Relaxed structures from a DFT study of interstitial O near the interface of SiO2 on 4H-SiC(11-20)

They can include metastable forms and reference structures, such as a clean host or a free molecule. Learned potentials proposed many of the starting structures, and made any amorphous part.

A periodic cell (C80H4O58Si106), relaxed in r2SCAN:
248
Lattice="10.6618 0 0 0 10.0772 0 0.455 0.5969 26.1351" pbc="T T T"
C 8.132 2.118 0.514
Si 2.865 0.168 0.647
C 2.855 2.089 0.59
C 4.573 7.084 0.649
C 6.461 9.523 0.613
Si 8.166 0.21 0.69
Si 4.597 5.192 0.718
C 10.095 7.252 0.718
Si 6.368 7.629 0.659
Si 1.052 2.657 0.79
Si 6.358 2.727 0.77
C 0.972 4.552 0.792
C 6.36 4.597 0.826
Si 9.96 5.373 0.787
C 1.159 9.55 0.843
Si 1.216 7.695 0.928
Si 9.049 2.745 2.135
Si 5.495 0.158 2.17
Si 3.727 2.679 2.189
C 3.713 4.562 2.244
C 7.299 7.119 2.219
Si 9.078 7.788 2.221
C 3.729 9.625 2.212
C 9.055 9.674 2.222
Si 0.169 0.196 2.267
C 5.492 2.045 2.26
C 0.148 2.077 2.279
C 9.06 4.639 2.274
Si 1.943 5.176 2.303
Si 7.278 5.234 2.311
Si 3.756 7.722 2.253
C 2.02 7.043 2.397
C 2.821 2.07 3.743
C 8.161 2.101 3.72
C 6.395 9.625 3.731
Si 2.836 0.178 3.758
Si 8.161 0.207 3.756
Si 1.039 2.696 3.807
Si 6.378 2.693 3.785
C 1.044 4.575 3.829
C 6.377 4.582 3.817
Si 4.606 5.209 3.786
Si 9.937 5.226 3.813
C 4.644 7.108 3.779
C 9.943 7.129 3.78
Si 1.064 7.733 3.84
Si 6.411 7.742 3.766
C 1.061 9.623 3.794
Si 0.16 0.18 5.326
Si 5.492 0.176 5.288
C 0.15 2.07 5.334
C 5.487 2.069 5.316
Si 3.708 2.693 5.296
Si 9.04 2.705 5.295
C 3.711 4.583 5.321
C 9.042 4.592 5.336
Si 1.937 5.214 5.349
Si 7.266 5.218 5.34
C 7.278 7.114 5.313
Si 3.725 7.733 5.312
Si 9.048 7.746 5.316
C 3.717 9.622 5.299
C 9.04 9.637 5.302
C 1.947 7.109 5.361
Si 2.819 0.176 6.842
Si 8.147 0.182 6.842
C 2.814 2.071 6.835
C 8.144 2.076 6.838
C 4.605 7.109 6.846
Si 6.379 7.737 6.845
C 6.372 9.624 6.835
Si 1.036 2.696 6.87
Si 6.367 2.696 6.858
C 1.041 4.584 6.879
C 6.372 4.585 6.87
Si 4.598 5.214 6.859
Si 9.929 5.219 6.868
C 9.933 7.116 6.857
Si 1.048 7.737 6.878
C 1.041 9.625 6.863
C 5.472 2.071 8.394
C 10.801 2.074 8.41
Si 3.695 2.693 8.378
Si 9.026 2.699 8.389
C 3.703 4.582 8.394
C 9.034 4.587 8.397
Si 1.929 5.215 8.412
Si 7.259 5.216 8.402
C 1.933 7.111 8.408
C 7.264 7.111 8.383
Si 3.709 7.732 8.379
Si 9.038 7.738 8.39
C 3.699 9.621 8.381
C 9.028 9.627 8.384
Si 5.475 10.254 8.379
Si 10.804 10.258 8.398
C 2.796 2.065 9.905
C 8.128 2.073 9.928
Si 6.352 2.694 9.941
C 1.036 4.584 9.949
C 6.367 4.583 9.939
Si 4.592 5.21 9.931
Si 9.924 5.216 9.93
C 4.599 7.104 9.902
C 9.929 7.112 9.926
Si 1.039 7.737 9.937
Si 6.373 7.735 9.915
C 1.02 9.629 9.939
C 6.354 9.624 9.92
Si 2.799 10.25 9.919
Si 8.131 10.255 9.921
Si 1.021 2.697 9.956
Si 3.671 2.686 11.438
C 7.281 7.11 11.443
Si 3.705 7.719 11.427
C 5.448 2.072 11.484
C 10.775 2.087 11.516
Si 9.006 2.698 11.469
C 3.698 4.568 11.465
C 9.036 4.585 11.463
Si 1.931 5.216 11.485
Si 7.259 5.213 11.471
C 1.93 7.11 11.465
Si 9.051 7.741 11.464
C 3.68 9.609 11.458
C 9.008 9.628 11.459
Si 5.445 10.258 11.456
Si 10.783 10.265 11.479
C 2.733 2.04 12.915
C 4.645 7.04 12.896
Si 6.379 7.743 12.949
C 8.084 2.053 13.004
Si 6.33 2.693 13.044
C 6.375 4.575 13.025
Si 4.594 5.163 13.009
Si 9.944 5.236 12.981
C 9.946 7.119 13.011
Si 1.064 7.749 13.013
C 0.993 9.626 13.014
C 6.302 9.634 12.989
Si 2.759 10.239 12.991
Si 8.081 10.233 12.992
Si 1.016 2.731 13.068
C 1.075 4.627 13.055
Si 3.561 2.598 14.441
Si 3.836 7.685 14.383
Si 8.97 2.735 14.457
C 9.026 4.615 14.491
Si 7.272 5.3 14.509
C 2.06 7.21 14.527
C 7.25 7.16 14.495
Si 9.009 7.707 14.536
C 3.709 9.526 14.479
C 8.98 9.562 14.474
Si 10.69 10.225 14.516
C 5.349 2.044 14.569
C 10.717 2.043 14.595
C 3.715 4.501 14.591
Si 1.983 5.33 14.604
Si 5.437 10.226 14.577
H 8.488 9.941 15.378
H 2.862 2.081 15.633
O 4.725 7.254 15.716
O 0.95 5.062 15.833
O 3.05 9.476 15.809
O 6.181 9.461 15.83
O 5.457 2.693 15.887
O 6.409 5.01 15.871
Si 10.005 5.317 15.928
O 9.683 6.927 15.865
Si 6.257 7.812 15.941
O 0.552 9.476 15.87
O 8.452 2.339 15.982
O 0.339 2.432 16.005
Si 4.962 4.283 16.002
Si 1.769 8.409 15.955
Si 9.688 2.804 16.96
O 9.598 4.425 17.233
O 1.609 7.589 17.326
O 4.282 4.588 17.426
O 6.855 7.446 17.395
O 9.704 2.065 18.364
Si 1.6 7.738 18.929
Si 6.999 8.106 18.867
O 8.439 8.857 18.937
Si 4.432 4.232 18.989
O 5.692 9.046 19.077
O 3.946 2.734 19.272
O 3.171 7.961 19.262
O 0.477 8.85 19.31
O 5.996 4.307 19.364
O 3.523 10.368 19.626
O 1.237 6.402 19.776
Si 4.269 8.982 19.844
Si 9.254 2.067 19.915
O 3.565 5.226 19.896
Si 9.681 9.146 19.952
O 7.699 2.443 20.066
O 6.954 7.024 20.05
Si 3.219 1.706 20.257
O 1.639 2.015 20.28
O 9.57 0.592 20.448
Si 6.798 3.656 20.609
O 10.059 3.12 20.828
Si 2.296 5.682 20.783
O 7.612 4.866 21.295
O 9.507 8.274 21.294
Si 0.903 2.954 21.367
O 4.523 8.613 21.399
O 1.584 4.411 21.462
Si 6.877 6.289 21.481
O 5.772 3.162 21.727
O 3.684 1.716 21.805
O 5.351 6.191 22.019
O 2.803 6.667 21.975
Si 4.238 7.329 22.351
O 7.614 7.103 22.647
Si 4.971 2.147 22.665
Si 8.724 8.246 22.691
O 1.012 2.267 22.838
O 5.895 0.877 22.992
O 8.068 9.632 23.137
O 9.741 7.607 23.824
Si 7.205 0.677 23.921
O 8.066 2.053 23.924
O 4.345 7.845 23.882
O 10.828 8.616 23.876
O 4.535 2.866 24.034
O 10.055 3.788 24.037
Si 0.872 3.15 24.185
O 2.25 4.024 24.345
O 7.614 4.587 24.43
Si 8.659 3.322 24.74
Si 3.665 3.661 25.123
Si 3.975 8.352 25.368
Si 10.449 9.07 25.415
O 6.508 10.471 25.383
O 4.354 5.088 25.527
Si 7.791 5.795 25.523
O 7.46 7.41 25.471
O 3.901 9.994 25.489
O 9.193 10.091 25.497
O 1.034 10.103 25.643
O 0.757 2.508 25.668
H 6.039 2.891 25.74
O 9.393 5.619 25.724
O 2.485 7.777 25.727
H 1.958 5.541 26.058

A periodic cell (C80H4O58Si106), relaxed in r2SCAN:
248
Lattice="10.6618 0 0 0 10.0772 0 0.455 0.5969 26.1351" pbc="T T T"
C 8.135 2.105 0.527
Si 2.839 0.155 0.637
C 2.854 2.075 0.594
C 6.448 9.514 0.602
Si 8.15 0.198 0.702
Si 4.599 5.185 0.73
C 4.579 7.075 0.665
Si 6.372 7.619 0.665
Si 1.049 2.63 0.78
Si 6.359 2.718 0.774
C 0.962 4.526 0.798
C 6.362 4.589 0.827
Si 9.951 5.343 0.825
C 10.096 7.209 0.848
C 1.13 9.511 0.803
Si 1.223 7.664 0.939
Si 9.044 2.722 2.149
Si 5.477 0.147 2.163
Si 3.724 2.665 2.193
C 7.293 7.104 2.235
C 3.707 9.612 2.208
C 9.038 9.656 2.235
Si 0.153 0.17 2.25
C 5.488 2.034 2.263
C 0.144 2.052 2.273
C 3.712 4.548 2.251
C 9.05 4.611 2.296
Si 1.941 5.155 2.307
Si 7.272 5.218 2.32
Si 3.754 7.708 2.264
Si 9.067 7.767 2.288
C 2.024 7.023 2.41
C 2.815 2.056 3.746
C 8.153 2.084 3.73
C 6.38 9.612 3.729
Si 2.824 0.163 3.758
Si 8.148 0.194 3.766
Si 1.033 2.677 3.805
Si 6.372 2.678 3.79
C 1.038 4.558 3.833
C 6.37 4.568 3.824
Si 4.6 5.195 3.793
Si 9.93 5.207 3.83
C 4.638 7.095 3.79
C 9.937 7.109 3.824
Si 1.059 7.714 3.849
Si 6.402 7.728 3.777
C 1.05 9.604 3.785
Si 0.15 0.165 5.322
Si 5.482 0.164 5.289
C 0.144 2.055 5.334
C 5.48 2.056 5.32
Si 3.702 2.68 5.299
Si 9.033 2.689 5.303
C 3.705 4.57 5.326
C 9.035 4.575 5.348
Si 7.26 5.205 5.347
C 7.272 7.101 5.323
Si 3.719 7.72 5.319
Si 9.041 7.731 5.342
C 3.707 9.609 5.301
C 9.03 9.622 5.31
Si 1.931 5.199 5.353
C 1.942 7.095 5.368
Si 2.811 0.165 6.843
Si 8.139 0.171 6.848
C 2.807 2.059 6.838
C 8.137 2.064 6.844
C 6.364 9.613 6.837
Si 1.03 2.684 6.871
Si 6.361 2.684 6.861
C 1.036 4.572 6.882
C 6.366 4.573 6.875
Si 4.592 5.203 6.863
Si 9.923 5.207 6.876
C 4.599 7.097 6.852
C 9.928 7.104 6.874
Si 1.042 7.725 6.884
Si 6.372 7.725 6.852
C 1.033 9.613 6.862
C 5.467 2.061 8.398
C 10.796 2.063 8.41
Si 3.689 2.683 8.38
Si 9.021 2.688 8.392
C 3.699 4.572 8.396
C 9.029 4.576 8.402
Si 1.925 5.205 8.414
Si 7.255 5.207 8.405
C 1.929 7.101 8.411
C 7.259 7.102 8.389
Si 3.704 7.723 8.382
Si 9.033 7.728 8.401
C 3.693 9.611 8.382
C 9.022 9.617 8.389
Si 5.469 10.244 8.381
Si 10.798 10.248 8.398
C 2.791 2.057 9.906
C 8.123 2.064 9.929
Si 6.348 2.686 9.943
C 1.033 4.575 9.95
C 6.364 4.574 9.94
Si 4.589 5.202 9.932
Si 9.921 5.208 9.932
C 4.596 7.096 9.904
C 9.926 7.104 9.932
Si 1.035 7.729 9.939
Si 6.369 7.727 9.918
C 1.016 9.621 9.939
C 6.349 9.616 9.922
Si 2.795 10.242 9.921
Si 8.126 10.247 9.924
Si 1.017 2.689 9.955
Si 3.669 2.679 11.438
C 7.28 7.104 11.445
Si 3.703 7.713 11.427
C 5.445 2.066 11.485
C 10.772 2.08 11.514
Si 9.003 2.692 11.468
C 3.696 4.561 11.464
C 9.034 4.579 11.462
Si 1.93 5.21 11.483
Si 7.257 5.207 11.47
C 1.928 7.104 11.464
Si 9.048 7.736 11.466
C 3.677 9.602 11.458
C 9.006 9.623 11.461
Si 5.442 10.251 11.458
Si 10.78 10.259 11.479
C 2.732 2.035 12.915
C 4.645 7.035 12.893
C 8.081 2.05 13
Si 6.327 2.688 13.044
C 6.374 4.57 13.023
Si 4.594 5.158 13.007
Si 9.945 5.234 12.976
C 9.945 7.117 13.01
Si 1.063 7.745 13.011
Si 6.378 7.739 12.951
C 0.992 9.622 13.015
C 6.302 9.63 12.99
Si 2.758 10.234 12.99
Si 8.079 10.23 12.993
Si 1.015 2.726 13.063
C 1.076 4.622 13.052
Si 3.561 2.593 14.442
Si 8.971 2.736 14.447
Si 3.836 7.681 14.378
C 9.031 4.617 14.483
Si 7.277 5.298 14.502
C 2.061 7.206 14.52
C 7.249 7.158 14.497
Si 9.007 7.71 14.533
C 3.71 9.522 14.477
C 8.979 9.564 14.476
Si 10.691 10.22 14.52
C 5.349 2.039 14.571
C 10.717 2.041 14.587
C 3.716 4.497 14.587
Si 1.985 5.327 14.599
Si 5.438 10.22 14.58
H 8.487 9.939 15.381
H 2.861 2.078 15.634
O 4.721 7.243 15.709
O 0.952 5.069 15.828
O 3.051 9.47 15.805
O 6.177 9.45 15.833
O 5.454 2.692 15.887
O 6.42 5.003 15.862
Si 10.008 5.332 15.916
O 9.686 6.939 15.861
Si 6.251 7.8 15.947
O 0.555 9.464 15.871
O 0.34 2.449 15.989
O 8.451 2.351 15.973
Si 4.969 4.286 15.992
Si 1.774 8.397 15.952
Si 9.69 2.833 16.937
O 9.591 4.45 17.221
O 1.647 7.564 17.32
O 4.308 4.622 17.414
O 6.818 7.428 17.413
O 9.723 2.116 18.345
O 8.433 9.035 18.684
Si 7.038 8.193 18.828
Si 1.632 7.822 18.913
Si 4.474 4.302 18.98
O 5.718 9.112 19.058
O 3.204 8.051 19.235
O 0.503 8.973 19.156
O 4.061 2.784 19.268
O 6.023 4.45 19.39
O 3.548 10.439 19.65
Si 9.675 9.288 19.714
Si 4.305 9.055 19.84
Si 9.268 2.164 19.891
O 3.551 5.271 19.855
O 1.272 6.558 19.867
O 7.716 2.548 20.043
O 7.105 7.195 20.091
O 1.708 2.15 20.245
Si 3.279 1.796 20.251
O 9.585 0.674 20.38
Si 6.841 3.775 20.612
O 10.096 3.199 20.8
Si 2.345 5.764 20.805
O 9.363 8.344 20.954
Si 0.939 3.046 21.345
O 7.733 4.949 21.25
O 4.571 8.683 21.392
O 1.593 4.513 21.483
Si 7.139 6.421 21.517
O 3.742 1.831 21.796
O 5.848 3.284 21.767
O 2.988 6.659 21.996
O 5.628 6.387 22.116
Si 4.384 7.399 22.363
Si 8.952 8.415 22.495
Si 5.034 2.233 22.661
O 8.085 7.067 22.667
O 1.028 2.313 22.796
O 5.939 0.942 22.961
O 10.498 8.496 23.07
O 8.054 9.609 23.09
Si 7.229 0.666 23.899
O 8.119 2.026 23.94
O 4.401 7.899 23.9
O 4.574 2.898 24.049
O 10.076 3.787 24.072
Si 0.889 3.136 24.18
O 2.26 4.015 24.355
O 7.63 4.567 24.441
O 10.324 7.833 24.366
Si 8.678 3.307 24.757
Si 3.674 3.66 25.134
Si 3.984 8.347 25.386
O 6.516 10.446 25.356
O 4.349 5.09 25.543
Si 7.799 5.791 25.522
O 7.472 7.408 25.474
Si 10.358 8.952 25.549
O 3.899 9.987 25.494
O 9.182 10.06 25.518
O 0.791 2.446 25.647
O 0.995 9.958 25.587
H 6.047 2.87 25.745
O 9.399 5.633 25.736
O 2.502 7.742 25.743
H 1.934 5.525 26.059

A periodic cell (C80H4O58Si106, charge +1, net moment 1 μB), relaxed in r2SCAN:
248
Lattice="10.6618 0 0 0 10.0772 0 0.455 0.5969 26.1351" pbc="T T T"
H 1.842 4.821 0.075
C 10.129 7.226 0.5
Si 2.829 0.185 0.631
C 8.051 2.035 0.582
C 2.852 2.086 0.609
C 6.426 9.444 0.644
Si 8.105 0.163 0.704
O 8.921 4.857 0.667
C 4.594 7.072 0.669
Si 6.391 7.573 0.73
C 1.107 9.556 0.736
Si 1.063 2.695 0.781
Si 4.566 5.189 0.78
Si 1.223 7.708 0.836
Si 6.299 2.667 0.855
C 1.11 4.575 0.855
C 6.271 4.534 0.973
Si 8.998 2.604 2.134
Si 9.095 7.684 2.123
Si 5.45 0.111 2.184
Si 0.139 0.164 2.208
Si 3.69 2.66 2.215
C 8.867 4.483 2.21
C 3.683 9.605 2.21
C 9.033 9.59 2.195
C 0.125 2.047 2.259
C 5.44 1.992 2.325
C 3.691 4.55 2.303
Si 1.946 5.196 2.345
C 7.301 7.04 2.274
Si 3.744 7.714 2.253
Si 7.145 5.174 2.437
C 2 7.064 2.354
Si 8.143 0.13 3.744
C 8.132 2.026 3.736
Si 9.931 5.206 3.709
C 9.94 7.087 3.716
C 6.369 9.578 3.74
Si 2.806 0.155 3.753
C 2.786 2.045 3.764
Si 6.346 2.629 3.824
Si 1.009 2.664 3.794
C 1.014 4.55 3.826
Si 4.563 5.178 3.829
C 4.626 7.078 3.788
Si 1.055 7.719 3.804
Si 6.398 7.703 3.79
C 1.031 9.601 3.762
C 6.312 4.52 3.915
Si 0.141 0.15 5.302
Si 5.469 0.138 5.296
C 0.13 2.04 5.331
C 5.457 2.026 5.349
Si 3.68 2.663 5.308
Si 9.022 2.661 5.279
C 9.021 4.556 5.263
Si 1.902 5.189 5.349
C 1.928 7.084 5.34
C 7.269 7.075 5.329
Si 3.708 7.707 5.311
Si 9.039 7.701 5.281
C 3.693 9.593 5.3
C 9.028 9.588 5.291
C 3.671 4.553 5.35
Si 7.247 5.183 5.368
C 2.795 2.042 6.848
C 8.132 2.046 6.835
Si 9.916 5.189 6.826
C 4.595 7.082 6.849
C 9.924 7.083 6.83
C 1.027 9.599 6.849
C 6.362 9.593 6.84
Si 2.804 10.227 6.839
Si 8.137 10.225 6.829
Si 1.02 2.668 6.862
Si 6.354 2.664 6.867
C 1.021 4.555 6.879
C 6.358 4.553 6.894
Si 4.581 5.189 6.867
Si 1.037 7.712 6.859
Si 6.371 7.707 6.851
C 5.461 2.044 8.407
C 10.791 2.05 8.408
Si 3.684 2.671 8.378
Si 9.019 2.674 8.375
C 3.693 4.559 8.404
C 9.026 4.562 8.374
Si 1.918 5.194 8.403
Si 7.253 5.194 8.403
C 1.927 7.089 8.397
C 7.261 7.086 8.389
Si 3.703 7.71 8.376
Si 9.035 7.712 8.371
C 3.693 9.598 8.382
C 9.023 9.601 8.375
Si 5.468 10.227 8.379
Si 10.798 10.234 8.384
C 2.789 2.047 9.909
C 8.125 2.053 9.924
Si 1.016 2.681 9.942
Si 6.353 2.678 9.932
C 1.035 4.567 9.947
C 6.366 4.563 9.946
Si 4.591 5.196 9.928
Si 9.925 5.199 9.908
C 4.601 7.087 9.906
C 9.931 7.093 9.913
Si 1.041 7.72 9.926
Si 6.376 7.715 9.916
C 1.021 9.611 9.929
C 6.356 9.604 9.923
Si 2.798 10.231 9.914
Si 8.133 10.233 9.91
Si 3.671 2.679 11.425
C 7.291 7.094 11.448
Si 3.712 7.707 11.429
C 5.444 2.054 11.484
C 10.777 2.074 11.511
Si 9.008 2.687 11.453
C 3.703 4.558 11.467
C 9.043 4.572 11.453
Si 1.936 5.208 11.475
Si 7.27 5.2 11.461
C 1.939 7.1 11.462
Si 9.063 7.727 11.453
C 3.688 9.597 11.458
C 9.018 9.615 11.45
Si 5.452 10.237 11.453
Si 10.792 10.251 11.466
C 2.746 2.036 12.915
C 4.659 7.038 12.909
C 8.079 2.039 13.004
Si 6.338 2.691 12.998
C 6.383 4.56 13.027
Si 4.606 5.161 13.002
Si 9.962 5.232 12.969
C 9.966 7.114 13.003
Si 1.084 7.747 13.009
Si 6.401 7.725 12.959
C 1.011 9.622 13.002
C 6.322 9.619 12.987
Si 2.775 10.236 12.981
Si 8.1 10.218 12.984
Si 1.018 2.733 13.051
C 1.094 4.627 13.053
Si 3.543 2.621 14.433
Si 8.984 2.737 14.444
Si 3.882 7.676 14.415
C 9.053 4.614 14.478
Si 7.309 5.293 14.5
C 2.094 7.231 14.54
C 7.272 7.15 14.51
Si 9.034 7.701 14.533
C 3.73 9.548 14.493
C 8.999 9.557 14.466
Si 10.705 10.23 14.495
C 5.361 2.022 14.62
C 10.73 2.046 14.563
C 3.738 4.502 14.594
Si 1.999 5.341 14.605
Si 5.503 10.193 14.584
H 8.519 9.94 15.375
H 2.89 2.087 15.643
O 4.774 7.257 15.747
O 0.979 5.08 15.836
O 6.225 9.449 15.846
O 0.584 9.513 15.85
O 3.085 9.509 15.792
O 5.516 2.678 15.851
O 6.46 4.965 15.86
Si 10.029 5.32 15.928
O 9.718 6.93 15.854
O 8.475 2.333 15.962
O 0.362 2.452 15.954
Si 4.989 4.309 15.999
Si 6.318 7.801 15.997
Si 1.79 8.444 15.969
Si 9.719 2.798 16.938
O 9.614 4.418 17.215
O 4.358 4.615 17.415
O 6.954 7.461 17.439
O 1.65 7.696 17.369
O 9.77 2.037 18.317
Si 1.651 8.141 18.933
Si 7.144 8.169 18.913
O 8.523 9.021 18.913
Si 4.475 4.53 19.029
O 3.168 8.603 19.15
O 5.819 9.074 19.074
O 0.491 9.231 19.192
O 3.758 3.192 19.477
O 6.016 4.49 19.462
O 3.743 5.81 19.666
O 4.094 0.748 19.788
Si 9.308 2.247 19.862
O 7.761 2.655 19.919
O 1.371 6.905 19.919
Si 4.434 9.272 19.87
Si 9.73 9.398 19.948
O 7.244 7.147 20.145
O 1.664 2.008 20.37
Si 3.277 1.97 20.392
O 9.527 0.808 20.519
O 10.157 3.375 20.615
Si 6.857 3.765 20.645
Si 2.474 5.995 20.674
O 1.779 4.603 20.939
Si 0.985 3.235 21.225
O 9.683 8.514 21.288
O 7.72 4.907 21.377
O 4.589 8.712 21.372
Si 7.209 6.415 21.593
O 5.923 3.097 21.753
O 3.615 2.034 21.963
O 3.046 6.689 22.025
O 5.681 6.431 22.139
Si 4.441 7.444 22.363
Si 5.003 2.214 22.732
O 8.158 7.083 22.715
Si 8.996 8.46 22.742
O 1.105 2.992 22.776
O 5.685 0.778 23.017
O 7.949 9.642 23.098
O 10.204 8.474 23.83
Si 7 0.57 23.933
O 9.799 3.273 23.905
O 4.492 7.961 23.894
O 7.603 2.052 24.095
O 4.712 2.945 24.129
Si 0.721 3.732 24.209
O 2.373 4.159 24.416
O 10.871 5.392 24.636
O 7.869 4.665 24.675
Si 8.543 3.137 24.818
Si 3.707 3.689 25.136
Si 10.384 9.128 25.286
Si 4.039 8.387 25.367
O 6.413 10.183 25.399
O 3.892 10.016 25.502
O 1.011 10.132 25.503
O 9.157 10.166 25.483
O 0.691 2.823 25.627
O 4.423 5.101 25.578
O 7.654 7.323 25.634
O 2.539 7.782 25.668
H 6.001 2.857 25.813
Si 7.842 5.721 25.857
Si 10.862 6.016 26.114

A periodic cell (C80H4O58Si106, charge -1, net moment 1 μB), relaxed in r2SCAN:
248
Lattice="10.6618 0 0 0 10.0772 0 0.455 0.5969 26.1351" pbc="T T T"
H 1.787 4.82 0.065
C 10.115 7.218 0.493
Si 2.819 0.177 0.634
C 2.838 2.077 0.604
C 8.049 2.061 0.564
C 6.415 9.454 0.631
Si 8.1 0.181 0.698
C 4.561 7.067 0.683
Si 6.357 7.571 0.691
C 1.102 9.543 0.743
Si 1.034 2.703 0.755
Si 6.302 2.683 0.847
C 1.035 4.577 0.83
Si 4.563 5.177 0.787
Si 1.201 7.69 0.836
C 6.283 4.548 0.929
Si 9.013 2.652 2.126
Si 9.091 7.659 2.109
Si 5.446 0.114 2.177
Si 0.133 0.159 2.209
C 0.129 2.038 2.245
Si 3.682 2.654 2.211
C 7.298 7.042 2.228
C 3.676 9.6 2.211
C 9.031 9.582 2.187
C 5.437 1.996 2.322
C 3.664 4.542 2.296
Si 1.899 5.181 2.328
Si 3.723 7.705 2.257
Si 7.228 5.165 2.364
C 1.979 7.053 2.355
C 8.91 4.447 2.494
Si 8.142 0.123 3.737
C 8.132 2.012 3.739
C 9.932 7.073 3.731
C 6.366 9.567 3.73
Si 2.801 0.148 3.753
C 2.784 2.036 3.765
Si 6.352 2.636 3.813
Si 1.006 2.657 3.788
C 1.022 4.54 3.849
Si 4.57 5.168 3.813
Si 9.93 5.179 3.816
C 4.62 7.07 3.782
Si 1.041 7.706 3.808
Si 6.399 7.687 3.761
C 1.026 9.592 3.765
C 6.328 4.529 3.875
Si 0.137 0.141 5.302
Si 5.472 0.13 5.287
C 0.129 2.031 5.331
C 5.461 2.021 5.344
Si 3.683 2.655 5.305
Si 9.017 2.654 5.29
C 3.683 4.545 5.35
C 1.928 7.075 5.344
C 7.265 7.067 5.316
Si 3.708 7.697 5.308
Si 9.036 7.692 5.283
C 3.693 9.584 5.299
C 9.025 9.579 5.294
C 9.023 4.546 5.357
Si 1.914 5.177 5.355
Si 7.248 5.171 5.359
C 2.796 2.033 6.849
C 8.13 2.033 6.845
C 4.594 7.072 6.849
C 9.923 7.074 6.841
Si 6.37 7.696 6.843
C 6.36 9.582 6.837
Si 2.804 10.217 6.837
Si 8.136 10.215 6.831
Si 1.02 2.659 6.863
Si 6.353 2.654 6.867
C 1.027 4.547 6.891
C 6.358 4.544 6.893
Si 4.585 5.176 6.868
Si 9.917 5.178 6.872
Si 1.036 7.701 6.862
C 1.026 9.589 6.851
C 5.463 2.034 8.408
C 10.793 2.039 8.41
Si 3.686 2.659 8.382
Si 9.018 2.662 8.385
C 3.696 4.548 8.407
C 9.027 4.551 8.407
Si 1.922 5.181 8.412
Si 7.253 5.18 8.409
C 1.927 7.078 8.401
C 7.259 7.075 8.386
Si 3.704 7.699 8.377
Si 9.034 7.702 8.377
C 3.692 9.586 8.381
C 9.021 9.59 8.378
Si 5.468 10.217 8.377
Si 10.798 10.223 8.386
C 2.792 2.034 9.912
C 8.125 2.04 9.928
Si 1.019 2.666 9.949
Si 6.35 2.663 9.944
C 6.367 4.552 9.949
Si 4.591 5.18 9.935
Si 9.923 5.185 9.929
C 4.599 7.074 9.907
C 9.93 7.08 9.92
Si 1.04 7.706 9.931
Si 6.375 7.703 9.916
C 1.02 9.598 9.931
C 6.354 9.592 9.921
Si 2.798 10.219 9.916
Si 8.13 10.222 9.914
C 1.036 4.554 9.954
Si 3.675 2.659 11.44
C 7.287 7.083 11.449
Si 3.712 7.692 11.432
C 5.45 2.045 11.489
C 10.779 2.06 11.51
Si 9.008 2.67 11.461
C 3.703 4.542 11.471
C 9.042 4.559 11.465
Si 1.937 5.19 11.485
Si 7.264 5.186 11.473
C 1.937 7.084 11.465
Si 9.058 7.715 11.458
C 3.685 9.582 11.456
C 9.014 9.601 11.453
Si 5.45 10.23 11.456
Si 10.79 10.237 11.469
C 2.742 2.018 12.919
C 4.655 7.018 12.907
C 8.087 2.029 12.992
Si 6.335 2.671 13.042
C 6.385 4.554 13.029
Si 4.603 5.141 13.012
Si 9.957 5.215 12.977
C 9.96 7.097 13.007
Si 1.08 7.727 13.016
Si 6.391 7.72 12.959
C 1.006 9.602 13.004
C 6.312 9.611 12.988
Si 2.772 10.216 12.986
Si 8.089 10.209 12.985
Si 1.026 2.709 13.054
C 1.089 4.607 13.059
Si 3.572 2.58 14.445
Si 8.98 2.718 14.432
Si 3.863 7.668 14.404
C 9.043 4.598 14.484
Si 7.292 5.285 14.506
C 7.266 7.146 14.509
C 2.08 7.198 14.545
Si 9.026 7.687 14.533
C 3.729 9.51 14.474
C 8.993 9.542 14.465
Si 10.7 10.209 14.496
C 5.36 2.025 14.57
C 10.724 2.026 14.562
C 3.731 4.482 14.595
Si 1.999 5.314 14.612
Si 5.456 10.208 14.578
H 8.508 9.924 15.371
H 2.876 2.067 15.639
O 4.763 7.253 15.741
O 0.968 5.051 15.841
O 3.071 9.481 15.8
O 6.205 9.457 15.835
O 5.475 2.677 15.885
O 6.444 4.988 15.87
Si 10.02 5.297 15.926
O 9.705 6.909 15.86
O 0.57 9.478 15.851
O 8.463 2.314 15.95
O 0.356 2.426 15.959
Si 4.993 4.269 15.999
Si 6.3 7.81 15.983
Si 1.79 8.418 15.963
Si 9.706 2.775 16.922
O 9.606 4.392 17.218
O 4.344 4.623 17.411
O 6.939 7.484 17.438
O 1.65 7.677 17.377
O 9.741 1.996 18.295
Si 1.665 8.111 18.938
Si 7.143 8.175 18.911
O 8.531 9.018 18.924
Si 4.473 4.509 19.012
O 5.828 9.089 19.102
O 3.18 8.578 19.166
O 0.505 9.203 19.21
O 6.02 4.462 19.431
O 3.757 3.174 19.485
O 3.749 5.775 19.691
O 4.078 0.732 19.832
Si 9.305 2.228 19.839
O 7.754 2.617 19.924
O 1.387 6.874 19.929
Si 4.436 9.261 19.893
Si 9.742 9.386 19.957
O 7.245 7.147 20.144
O 1.665 1.998 20.393
Si 3.277 1.971 20.425
O 9.552 0.802 20.52
O 10.164 3.381 20.543
Si 6.855 3.75 20.622
Si 2.485 5.967 20.7
O 1.785 4.582 21.003
Si 0.956 3.22 21.233
O 7.731 4.894 21.33
O 9.692 8.503 21.295
O 4.597 8.697 21.391
Si 7.226 6.397 21.586
O 5.909 3.114 21.735
O 3.619 2.051 21.996
O 3.066 6.673 22.038
O 5.707 6.43 22.152
Si 4.457 7.43 22.386
Si 5.027 2.222 22.743
O 8.209 7.023 22.703
O 0.956 2.934 22.776
Si 9.008 8.425 22.753
O 5.735 0.794 22.988
O 7.922 9.569 23.092
O 10.209 8.475 23.838
Si 7.043 0.568 23.922
O 4.492 7.951 23.91
O 7.766 1.999 24.002
O 9.746 3.637 23.959
O 4.795 2.927 24.156
Si 0.747 3.817 24.179
O 2.45 4.013 24.305
O 7.48 4.566 24.549
O 0.545 5.523 24.482
Si 8.479 3.228 24.77
Si 3.74 3.653 25.138
Si 10.37 9.127 25.304
Si 4.022 8.377 25.384
O 6.413 10.269 25.39
O 7.463 7.351 25.509
O 3.89 10.009 25.503
O 0.992 10.141 25.511
O 9.136 10.159 25.476
O 0.67 2.872 25.578
O 4.396 5.092 25.585
Si 7.727 5.726 25.651
O 2.521 7.784 25.662
H 5.994 2.802 25.84
Si 10.79 6.017 25.969
O 9.256 5.499 26.126
